Calculated properties

## In₂₈.₅Si₄.₉Sn₂.₂W₁.₉O₆₂.₅ glass
r2SCAN+rVV10 results
remark: a learned potential made the glass
density: 6.316 g/cm³
Young's modulus: 101 GPa
mean coordination of the cations: 5.46
mean bond length: 2.090 Å
formation energy: -1.99 eV/atom

## GeSbTe glass (atomic ratio Ge:Sb:Te = 36:31:33)
r2SCAN+rVV10 results
remark: a learned potential made the glass
density: 5.791 g/cm³
Young's modulus: 34.5 GPa
mean coordination: 3.14
mean bond length: 2.731 Å
formation energy: 0.0943 eV/atom

## Hf₂₇.₆Y₆.₉O₆₅.₅ glass
r2SCAN+rVV10 results
remark: a learned potential made the glass
density: 8.595 g/cm³
Young's modulus: 142 GPa
mean coordination of the cations: 6.44
mean bond length: 2.150 Å
formation energy: -3.77 eV/atom

## amorphous Hf42La31Al15Zr12 oxide
r2SCAN+rVV10 results
remark: a learned potential made the glass
density: 7.139 g/cm³
Young's modulus: 118 GPa
mean coordination of the cations: 6.29
mean bond length: 2.222 Å
formation energy: -3.69 eV/atom